First-principles data

formula; case; functional; remark; ¹⁷O quadrupolar coupling constant C_Q [MHz]; EFG tensor asymmetry
a-InGaZnO4 obtained at a quenching rate of 270 K ps⁻¹; "O atom (bonded to 1 In, 2 Ga and 1 Zn; 3.56 Å from the defect) at an O vacancy holding two H (charge +2; as one H on metal and a hydroxyl; the missing O was bonded to 1 In, 1 Ga and 2 Zn; nearest metals Ga at 1.8 Å, In at 2.1 Å, Zn at 2.4 Å, Zn at 2.5 Å and In at 3.5 Å)"; r2SCAN meta-GGA; "such values missed their lab check; a learned potential made the glass"; 4.63; 0.34